*CHCHC → *CCHC + *H on Rh(111) predosed with nitrogen to 4.0 atoms nm⁻², surface cell area 1.01 nm² / harmonic transition-state theory on RPBE//rev-vdW-DF2 (remark: the layer rearranges into a higher form than its reference, and a lower one may exist) / log10 of the forward rate coefficient in s⁻¹ at 200 °C: 4.2 / log10 of the forward rate coefficient in s⁻¹ at 300 °C: 5.7 / log10 of the forward rate coefficient in s⁻¹ at 400 °C: 6.9 / log₁₀(k_−1/s⁻¹), reverse step, per site with θ = 1 for each reacting adsorbate, T = 300 °C: 9.9
a-InGaZnO<sub>4</sub> at a low density of 4.75 g/cm³, O atom (bonded to 1 In, 1 Ga and 2 Zn; 3.85 Å from the defect) at interstitial H (charge +1; as a hydroxyl; nearest metals Ga at 2.4 Å, In at 2.7 Å, Zn at 2.9 Å, In at 2.9 Å and Zn at 3.2 Å) / LAK on r2SCAN geometries (remark: such values missed their lab check; a learned potential made the glass) / C_Q(¹⁷O): 2.51 MHz
hydroxylated α-cristobalite SiO<sub>2</sub>(101) (single silanols, 4.9 OH/nm²), band of the antisymmetric C-H stretch of CH2 bonded to C and N (the lower in wavenumber of 2 such; one mode per cell) at the reacting site after the step O-H* + Hf(NEtMe)4 → O-Hf(NEtMe)3* + HNEtMe, cell area 1.6 nm² / rev-vdW-DF2 (remark: the product may have lower forms) / ⟨d⟩ of the stretching bonds: 1.112 Å
I-precovered Ir(111) (5.8 I per nm²) with adsorbed HCl, surface cell area 1.03 nm² / RPBE//rev-vdW-DF2 (remark: the same calculation in rev-vdW-DF2 missed its lab check on clean surfaces) / E<sub>ads</sub> (negative if bound): 0.05 eV
diffusion of silver atoms along the Σ9 coincidence-site-lattice symmetric tilt boundary (221)[1-10] in fcc copper / RPBE (remark: the same calculation in r2SCAN missed its lab check; may depend on the cell's width) / diffusion activation energy along [1-10], including any defect formation: 0.69 eV / change in diffusion activation energy from bulk to boundary (direction of lowest activation energy): -0.87 eV / effective boundary activation energy with segregation, Q<sub>gb</sub> + E<sub>seg</sub>, minus the bulk activation energy (lowest-Q direction): -1.06 eV
gas-phase electron-impact dissociative ionization e + SbBr<sub>3</sub> → SbBr<sub>2</sub>⁺ + Br + 2e / CCSD(T)//ωB97X-D3(BJ) (remark: not checked against measurements) / thermodynamic threshold energy at 0 K: 10.78 eV
clean (001) face of HfO<sub>2</sub> in the monoclinic phase, surface Hf atom (bonded to 6 O, and to C of the adsorbate; 0.8 Å below the adsorbate-free surface's top heavy atom) beside reacted AlMe3 (split into C2H6Al (on Hf and O) and CH3 (on Hf)), coverage = 0.95/nm2 / r2SCAN on r2SCAN+rVV10 geometries (remark: the surface is metastable, as it has a lower form; other products may be lower) / Bader charge on Hf in the ground state: 2.58 e / Bader charge on Hf in the core-hole state, including the charge of the hole: 2.67 e
the gas-phase abstraction TaF5 + CH3 → TaF4 + CH3F / PW6B95-D3(BJ)//ωB97X-D3(BJ) (remark: the same calculation in ωB97M-V missed its lab check on transition metals' reaction enthalpies; strong spin-orbit coupling is left out) / enthalpy change from reactants to products at 298 K: 105.9 kJ mol⁻¹
cyclo[CH<sub>2</sub>CH<sub>2</sub>CH<sub>2</sub>CH<sub>2</sub>CH<sub>2</sub>]/Mo<sub>3</sub>Si(110) adsorption system (Si-terminated surface) / optB88-vdW//rev-vdW-DF2 (remark: the same calculation in rev-vdW-DF2 missed its lab check) / E<sub>ads</sub> (negative if bound): -0.57 eV / formation energy with CH<sub>4</sub>(g) and H<sub>2</sub>(g) as reference states: 2.91 eV
elementary step CHC(C)O* + O* → CC(C)O* + OH* on Mo(321) / r2SCAN+rVV10//rev-vdW-DF2 (remark: the same calculation in rev-vdW-DF2 missed its lab check) / E<sub>TS</sub> − E<sub>IS</sub>, with the reactants adsorbed separately as the initial state: 1.98 eV
Al(C<sub>2</sub>H<sub>5</sub>)<sub>3</sub>* dissociation to Al(C<sub>2</sub>H<sub>5</sub>)<sub>2</sub>* and C<sub>2</sub>H<sub>5</sub>* on Al–Ni-terminated NiAl(110) with an adlayer of 12.8 Al atoms nm⁻², surface cell area 0.94 nm² / r2SCAN+rVV10//rev-vdW-DF2 (remark: the same calculation in rev-vdW-DF2 missed its lab check on clean surfaces' barriers; no saddle, as the path falls straight to the products) / top of the proposed energy profile, with the gas-phase reactant as the zero of energy: -1.38 eV
an isolated pair of neutral Mg and Cr atoms, lowest electronic state found, relative to the separate atoms / scalar-relativistic r2SCAN (remark: not checked against measurements) / E<sub>int</sub> at R = 1.6 Å: 6.877 eV / E<sub>int</sub> at R = 1.8 Å: 3.475 eV / E<sub>int</sub> at R = 2 Å: 1.560 eV / E<sub>int</sub> at R = 2.2 Å: 0.477 eV / E<sub>int</sub> at R = 2.4 Å: -0.103 eV / E<sub>int</sub> at R = 2.6 Å: -0.374 eV
Ru(C<sub>2</sub>H<sub>5</sub>)(CO)* → Ru(CO)* + C<sub>2</sub>H<sub>5</sub>* on Ru(10-15) / rev-vdW-DF2 (remark: this method puts whole depositions too far uphill) / reaction energy E<sub>rxn</sub>, non-interacting separate adsorbates: -0.13 eV
gas-phase ion-pair formation e⁻ + SnH3(vinyl) → SnH2(vinyl)⁺ + H⁻ + e⁻ / CCSD(T)//ωB97X-D3(BJ) (remark: not checked against measurements) / thermodynamic threshold energy at 0 K: 9.51 eV
the gas-phase silylation TaI5 + SiH2Cl2 → Ta(SiHCl2)I4 + HI / ωB97X-D3(BJ) / length of the reacting Ta–I bond in the first reactant: 2.61 Å / Mayer bond order in reactant 1 of the Ta–I bond involved in the reaction: 1.26 / q<sub>Hirshfeld</sub>(Ta) in the first reactant: 0.34 e / length of the reacting H–Si bond in the second reactant: 1.47 Å / Mayer bond order in reactant 2 of the H–Si bond involved in the reaction: 0.94
Si-Si bond scission by HF(aq) in SiH<sub>2</sub>(OH)-Si(SiH<sub>3</sub>)(GeH<sub>3</sub>)<sub>2</sub> (a molecular model of SiGe), 1 M etchant, 3 more waters treated explicitly, associative channel, distinct from the lowest-lying path found / LC-ωPBE-D3(BJ)/SMD//B3LYP-D4 (remark: this method missed its lab check) / largest free energy barrier at 25 °C measured from the reactants or any preceding minimum: 84.8 kJ mol⁻¹
c-silicon, substitutional Zn impurity adjacent to F in an interstitial position (Zn<sub>Si</sub>–F<sub>i</sub>), charge 0, spin 1/2, about Cs symmetry, nucleus: Si with 1 Zn at 2.32 Å and 3 Si at 2.32 to 2.35 Å, 4.12 Å from the atom with the most spin, mean of 2 alike / DFT-HSE06 (remark: the isotropic part lacks core polarization) / isotropic hyperfine interaction with the ²⁹Si nucleus: -11.9 MHz / silicon-29 dipolar hyperfine coupling constant (A∥ − A<sub>iso</sub>)/2: -6.30 MHz
beta-Si3N4 in P63/m, Ge on Si's site next to a vacancy of N, on the N site with 3 Si neighbours at a mean 1.74 Å, net spin 0 μB at charge -1 and 1 μB at charge -2, in a metastable form at charge -1 / HISS (remark: such values missed their lab check) / photon energy of vertical emission on electron capture at charge -1, if radiative: 0.30 eV / vertical absorption energy for exciting an electron from the defect at charge -2 to the conduction band: 2.42 eV / vertical emission energy for radiative hole capture at charge state -2: 4.20 eV / vertical valence-band-to-defect transition energy, initial charge -1: 6.33 eV
amorphous indium-zinc oxide (1:3 In:Zn), H atom (of a hydroxyl; nearest O at 1.003 and 1.65 Å; its O has Zn at 2.03 Å (which has 4 O), Zn at 2.04 Å (4 O), Zn at 2.09 Å (4 O)) at interstitial H (charge +1; as a hydroxyl; nearest metals Zn at 2.3 Å, Zn at 2.4 Å, Zn at 2.4 Å, Zn at 2.6 Å and Zn at 2.6 Å) / DFT-r2SCAN (remark: such values missed their lab check, which had only other elements; a learned potential made the glass) / ²H quadrupolar coupling constant (C_Q): 0.184 MHz / electric field gradient asymmetry parameter: 0.02
IrSi growth on Si-terminated IrSi(011) (unit cell with b < a < c) by thermal ALD with IrH(PF<sub>3</sub>)<sub>4</sub> dosed first and SiH<sub>3</sub>N(CH<sub>3</sub>)<sub>2</sub> second, doses: 10 Pa for 2 s then 100 Pa for 10 s, with 5 s purges / a mean-field microkinetic model on optB88-vdW//rev-vdW-DF2 (worse than guessing on published processes) (remark: this model missed its lab check; growth from the precursor alone may be false; no growth of IrSi, with solid SiP favoured; that may be false, as this functional puts deposition too far uphill; not yet steady) / net Ir loading per cycle at T = 400 °C: 0.012 atoms/nm² / net Si loading per cycle at T = 400 °C: 0.020 atoms/nm²
clean (110) surface of tungsten, reaction [C2H3O2]* + HfCp(OMe)3 → OMe* + [C2H3O2]Hf(C5H5)(OMe)2* (HfCp(OMe)3 = (cyclopentadienyl)trimethoxohafnium) at a full inhibitor layer of acetic acid (bound by AcOH → C2H3O2* + ½ H2; 7.4 per nm²), less one molecule per cell,, 1.48 nm² surface unit cell, gas-phase pressure of 10 Pa / transition-state theory on rev-vdW-DF2//r2SCAN+rVV10 (remark: not checked against measurements; from a constrained structure, not a true saddle; the final products' energy is unknown; with estimated vibrations) / log10 of the site-normalised net rate (s⁻¹) at 150 °C, parallel reactions not considered: -63.2 / log10 of the site-normalised net rate (s⁻¹) at 250 °C, parallel reactions not considered: -52.5 / log10 of the site-normalised net rate (s⁻¹) at 350 °C, parallel reactions not considered: -45.3
4H-SiC in P63mc, Mn on C's site, 4H polytype, quasi-cubic (k) C site, charge +2, 3 unpaired electrons, Mn relaxed off the site, like an interstitial beside a vacancy, no free-carrier scattering, 1e20 defects/cm³ / HSE06 (partly with r2SCAN force constants) + T-matrix and Boltzmann transport (remark: the same calculation in r2SCAN missed its lab check on dopants that give free carriers; the defect's scattering is probably a little low; leaves out scattering by the defect's spin or reorientation; from a small supercell, whose images affect the defect strongly) / lattice thermal conductivity perpendicular to the c axis at 300 K: 155 W/(m K) / phonon thermal conductivity parallel to the c-axis at T = 300 K: 143 W/(m K)
polycrystalline C11b MoSi2 interconnect line with a 1 nm nonconducting liner, depth-to-width ratio 2, at 295 K, specularity p = 0, grain length equal to conductor width / LAK + a Boltzmann-Landauer line model (remark: not checked against measurements; some of the line model's inputs missed their lab checks; the grain boundaries' resistance may depend on the cell; the grain boundaries' resistance may not be converged) / line resistance per unit length at 8 nm trench width: 82800 Ω/μm / line resistance per unit length at 10 nm trench width: 37100 Ω/μm / line resistance per unit length at 15 nm trench width: 9410 Ω/μm / line resistance per unit length at 20 nm trench width: 3720 Ω/μm / line resistance per unit length at 50 nm trench width: 229 Ω/μm / line resistance per unit length at 12 nm trench width: 19800 Ω/μm
Y<sub>4</sub>Rh<sub>9</sub>Si<sub>5</sub> in R-3m, geometry optimized at the r²SCAN level / LAK / v<sub>F</sub> (Fermi-surface average): 4.42 ×10⁵ m/s